Formula & Space group & Case & Functional & Remark & Formation energy from the elements [eV atom⁻¹] & experiment \\
\hline
Zr4PtIn2Ga & I4mm & - & HSE06 & doubtful: it includes the strain energy of another functional's geometry & -0.60 & - \\
rhombohedral HgSiCl$_{6}$ & R-3 & - & PBEsol & - & -0.88 & - \\
trigonal MgCdHg$_{2}$Se$_{4}$ & P3m1 & P3m1-type order, 10% pairs of dissimilar atoms & HSE06 & - & -0.69 & - \\
tetragonal CBrN & I4mm & - & LDA & - & 0.44 & CBrN (Pmmn): formation enthalpy 33.58 kcal/mol (298 K) \\
tetragonal MgCdO$_{2}$ & P4/mmm & - & RPA@r2SCAN & - & -2.01 & - \\
Ca4Ga6O12S & I-43m & - & SevenNet-l3i5+D3(BJ) (machine-learned potential) & - & -2.26 & - \\
trigonal Ti$_{3}$MoSe$_{8}$ & P-3m1 & - & HSE06 & doubtful: it includes the strain energy of another functional's geometry & -1.04 & - \\
orthorhombic Co$_{5}$PdGe$_{3}$ & Amm2 & - & LDA & doubtful: it includes the strain energy of another functional's geometry & -0.11 & - \\
tetragonal MnNiGa$_{2}$ & P4/mmm & - & PBEsol & - & -0.29 & - \\
GaSb2Se & C2/m & started as P-1 & SevenNet-l3i5 (machine-learned potential) & doubtful: it relaxed to a cell whose proportions differ from the given one's by over 8% & -0.22 & - \\
trigonal Ti$_{2}$MoS$_{4}$Se$_{2}$ & P3m1 & - & HSE06 & doubtful: it includes the strain energy of another functional's geometry & -1.09 & - \\
orthorhombic Cr$_{3}$B$_{4}$ & Immm & - & PBEsol & - & -0.51 & formation enthalpy -281.2 kJ/mol (orthorhombic, 298 K) \\